Simulation summary

[DFT (LDA)] tetragonal zirconia, (100) face, 5.3 Å thick film: γ_surf = 1.98 J/m² [observed: ZrO2 (tetragonal, P42/nmc): mean surface energy = 0.9 J/m² (powder, nanostructure, surface enthalpy, nanocrystalline, area from XRD crystallite size, oxide melt solution calorimetry)]
[DFT (PBEsol)] NbCo3 in P63/mmc, (0001) surface, 8.3 Å film (remark: doubtful: it includes the strain energy of another functional's geometry): γ_surf = 2.99 J/m²
[PET-OMat-S (machine-learned potential)] CaPbTe2 in R-3m, (11-20) face, 9.0 Å thick film: γ_surf = 0.36 J/m²
[DFT (LDA)] HfO2 (hafnium oxide) in P4_2/nmc, (100) face, 7.2 Å thick film (remark: doubtful: it includes the strain energy of another functional's geometry): γ_surf = 1.45 J/m²
[DFT (PBEsol)] ordered In0.5Al0.5P in Pmn2_1, (100) face, 6.0 Å thick film: γ_surf = 0.78 J/m²
[DFT (LDA)] ordered Sc0.5In0.5N in C2/m, (010) face, 6.5 Å thick film (remark: doubtful: it includes the strain energy of another functional's geometry): γ_surf = 2.26 J/m²
[vdW-DF2] PtNiSi2 in P4mm, (110) surface, 6.9 Å film (remark: doubtful: it includes the strain energy of another functional's geometry): γ_surf = 0.34 J/m²
[r2SCAN+rVV10] In5P2AsSb2 in R3m, (11-20) face, 6.5 Å thick film (remark: doubtful: it includes the strain energy of another functional's geometry): γ_surf = 0.64 J/m²
[optB86b-vdW] Heusler LiIrGa2, (110) face, 8.5 Å thick film (remark: doubtful: it includes the strain energy of another functional's geometry): γ_surf = 1.17 J/m²
[PET-OMat-S (machine-learned potential)] AuIn4 in Ccce, (110) face, 11.1 Å thick film: γ_surf = 0.44 J/m²
[PW91] CaNi2As2 in I4/mmm, (100) face, 4.1 Å thick film (remark: doubtful: it includes the strain energy of another functional's geometry): γ_surf = 0.77 J/m²
[DFT (PBEsol)] Fe in Fm-3m, (111) surface, 9.8 Å film (remark: doubtful): γ_surf = 3.16 J/m² [observed: Fe (phase not stated): mean surface energy = 2.08 J/m² (at the melting point)]